Q: What does hybrid DFT (HSE06) give for a Pt_Si center in quartz (SiO2) (P3_221, No. 154) (charge +1, spin 1/2, about C2 symmetry, nucleus: O with 2 Si at 1.60 to 1.61 Å, 4.27 Å from the atom with the most spin, mean of 2 alike) (remark: the ground state is unsure)?
A: The local p-channel spin population (PAW-sphere projection) is 0.014 electrons.

Q: What does hybrid DFT (HSE06) give for a nearest-neighbor Va_O–Va_Hf pair in orthorhombic HfO2 (Pca2_1, No. 29) (charge -3, spin 1/2, on the O site with 3 Hf at a mean 2.10 Å, about C1 symmetry, nucleus: O with 4 Hf at 2.07 to 2.25 Å, 5.41 Å from the atom with the most spin) (remark: the electron may be partly the host's own)?
A: The local p-channel spin population (PAW-sphere projection) is 0.008 electrons.